DFT results

PBE0-D3(BJ)/SMD//B3LYP-D4 with no outer waters gives the aqueous conversion of [Hf(C2O4)(OH)(H2O)4]⁺ (pentagonal bipyramidal, singlet, ligand bound by 2 carboxyl O) to [Hf(C2O4)(OH)(H2O)5]⁺ (dodecahedral, singlet, ligand bound by 2 carboxyl O) (balanced by liquid water; ligand, in any protonation state: oxalate) (remark: not checked against measurements) a standard-state Gibbs free energy change (25 °C) of 18.5 kJ mol⁻¹.
LC-ωPBE-D3(BJ)/SMD//B3LYP-D4 with no outer waters predicts that the aqueous conversion of [Pb(C2H3N3)2(H2O)3]²⁺ (roughly square pyramidal, singlet, ligand bound by 2 ring N, protonated at ring N ×2) to [Pb(C2H3N3)2(H2O)2]²⁺ (seesaw, singlet, ligand bound by 2 ring N, protonated at ring N ×2) (balanced by liquid water; ligand, in any protonation state: 1,2,4-triazole) (remark: not checked against measurements) has a standard-state Gibbs free energy change (25 °C) of -5.8 kJ mol⁻¹.
ωB97M-V/SMD//B3LYP-D4 with no outer waters predicts that the aqueous conversion of [WO2(C2HO4)(C2O4)(H2O)]⁻ (distorted octahedral, singlet, ligand bound by 3 carboxyl O, protonated at carboxyl O) to [WO2(C2HO4)(C2O4)]⁻ (octahedral, singlet, ligand bound by 4 carboxyl O, protonated at carboxyl O) (balanced by liquid water; ligand, in any protonation state: oxalate) (remark: not checked against measurements) has a standard-state Gibbs free energy change (25 °C) of -12.8 kJ mol⁻¹.